First-principles data

* clean rutile TiO2(110) surface, F atom (in F4Mo; bonded to Mo; F-Mo 1.85 Å; one of 2 alike) of reacted MoF6 (split into F4MoO (with O from the slab, on O and Ti) and 2 × F (on Ti)), coverage 0.87 per nm²: r²SCAN ΔSCF on r²SCAN+rVV10 geometries (remark: its lab check passed, but had no case like this; other products may be lower) F 1s core ionization energy (relative to the vacuum level of the surface with no adsorbate, calibrated using one experimental peak) 690.09 eV
* H-covered In0.5Ga0.5P(001)-2×2, band of the P-Zn stretch of Zn bonded to C and P (mixed with the motion of the slab's own bonds; one mode per cell) at the reacting site after the step Zn(CH3)2(g) + H* → ZnCH3* + CH4(g) (at a surface P atom; with one H on each dimer), 1.3 nm² cell: rev-vdW-DF2 (remark: not checked against measurements; the product may have lower forms) integrated IR absorption intensity per cell, polarised along the surface normal 2.5 km/mol